Q: What does r²SCAN+rVV10 give for the ligand transfer O* + Hacac → O-H* + acac*, which hands acac to a top W atom (originally bonded to 5 O) on WO3(001) (monoclinic phase, bare surface) (simulation cell with a 1.08 nm² cross-section parallel to the surface) (remark: its electronic state is in doubt; other bonds change too)?
A: The ΔZPE of reaction (separated reactants → product) is 0.03 eV.

Task: estimate the r²SCAN+rVV10 result for the reaction O-Zr(NMe2)3* + OH → O-Zr(NMe2)2(OH)* + NMe2 (ligand's substitution by a radical; following O-H* + Zr(NMe2)4 → O-Zr(NMe2)3* + HNMe2; the grafted Zr is bonded to one O and one OH of the surface) on silanol-terminated SiO2(101) in the α-cristobalite structure, α_OH = 4.9 OH/nm² (single silanols only) (cell cross-section 1.63 nm² parallel to the surface) (remark: the starting surface has a lower form).
Answer: zero-point correction to ΔE_rxn, from the separated reactants to the separated products 0.00 eV

Task: estimate the r²SCAN+rVV10 result for the ligand transfer F* + SiCl(CH3)3 → Cl* + SiF(CH3)3, which hands Cl to a top Al atom (originally bonded to 3 O and 3 F) on fluorinated α-Al2O3(0001), with 15.3 F per nm² (1.37 nm² cell) (remark: a surface atom is also pulled from its site; the product has a lower form).
Answer: change in zero-point energy from the separated reactants to the separated products -0.01 eV

Q: What does r²SCAN+rVV10 give for the etch step (*Ge)(*Si)(*SiF)GeF + F(g) → (*Si)(*SiF)GeF2 + *Ge• (F• breaking the Ge-Ge back bond) on Si0.5Ge0.5(100)-(2×1) with its dimer atoms each bearing one F (at a site where one Ge atom starts bonded to F at 1.74, Si at 2.40, Si at 2.47, Ge at 2.44 Å, 1.22 nm² cell) (remark: its electronic state is in doubt; one random arrangement of the alloy)?
A: The ΔZPE of reaction (separated reactants → product) is 0.04 eV.

Task: estimate the r²SCAN+rVV10 result for the reaction Cl* + H* → HCl(g) (recombinative desorption) at two top atoms that face each other across a trough (In-Cl and N-H) on otherwise unpassivated InN(10-10) surface (cell cross-section 1.61 nm² parallel to the surface).
Answer: change in zero-point energy on reaction to the separated products -0.16 eV

Task: estimate the r²SCAN+rVV10 result for the reaction Al-N + CH3OH → Al-OCH3 + H-N of one molecule with one Al-N bond in a-AlN (for one 1.92 Å bond chosen as representative, with 4 N around the Al under attack and 4 Al around the leaving N, at 102°, 106° and 124° to the bond) (remark: a learned potential made the glass; other bonds change too; the molecule falls apart with no barrier; the attacked bond doesn't fully break).
Answer: ZPE correction to ΔE_rxn (relative to the separated gas molecule and glass) 0.16 eV

Task: estimate the r²SCAN+rVV10 result for the reaction Ge-Se + H2O → Ge-OH + H-Se of one molecule with one Ge-Se bond in a-GeSe2 (single typical site: bond length 2.36 Å, Ge under attack with 4 Se neighbors, departing Se with 2 Ge neighbors and a bond angle of 95°) (remark: a learned potential made the glass; other bonds change too).
Answer: ZPE correction to ΔE_rxn (relative to the separated gas molecule and glass) -0.02 eV

Q: What does r²SCAN+rVV10 give for the reaction Si-O + HCl → Si-Cl + H-O of one molecule with one Si-O bond in non-crystalline SiOₓ of composition x = 1.5 (Si44O66 cell) (one representative reaction site, 1.63 Å bond, target Si linked to 3 O and 1 Si, leaving-group O linked to 2 Si at 146° to that bond) (remark: the glass is a bond-switching model; the attacked bond doesn't fully break)?
A: The ZPE correction to ΔE_rxn (relative to the separated gas molecule and glass) is 0.14 eV.

Q: What does r²SCAN+rVV10 give for the etch step (*Ge)GeH3 → *GeH + GeH2(g) (GeH2 leaving; once the site has reacted with 2 H2) on H-terminated Ge(110) (one H per surface Ge atom) (computational cell spanning 1.36 nm² in the surface plane) (remark: may include the relief of strain in an etched pit)?
A: The zero-point vibrational energy correction to the reaction energy, products at infinite separation is -0.16 eV.

Q: What does r²SCAN+rVV10 give for the ligand transfer F* + SiI(CH3)3 → I* + SiF(CH3)3, which hands I to the added Al atom (originally bonded to 5 F) on α-AlF3(01-12) with an added AlF3 monomer (simulation cell with a 1.92 nm² cross-section parallel to the surface) (remark: the product has a lower form)?
A: The change in zero-point energy from the separated reactants to the separated products is -0.02 eV.

Q: What does r²SCAN+rVV10 give for the reaction Al-O + H2 → Al-H + H-O of one molecule with one Al-O bond in a-LaAlO3 (at one 1.76 Å bond chosen for a low-energy saddle point, where the Al under attack has 4 O neighbours and the leaving O has 1 Al and 3 La, its other bonds lying at 84°, 123° and 131° to this one) (remark: a learned potential made the glass; other bonds change too; the attacked bond doesn't fully break)?
A: The ZPE correction to ΔE_rxn (relative to the separated gas molecule and glass) is 0.21 eV.

Task: estimate the r²SCAN+rVV10 result for the reaction C2H4(g) → C2H4* (addition to dangling bonds; one C atom bonds to each site) at two top atoms that face each other across a trough (bare Si and bare Si) on otherwise H-saturated Si(110) (cell cross-section 1.25 nm² parallel to the surface).
Answer: ΔZPE of reaction (separated reactants → product) 0.12 eV

Task: estimate the r²SCAN+rVV10 result for the etch step *Ga + *NH + HCl(g) + H2O(g) → *Ga-Cl + *NH-H + H2O(g) (HCl splitting its H-Cl bond over Ga and NH, with H2O as the proton's relay) on GaN(10-10) surface with one NH2 on every surface Ga atom and one H on every surface N atom (computational cell spanning 0.99 nm² in the surface plane).
Answer: change in zero-point energy from isolated reactants to isolated products 0.17 eV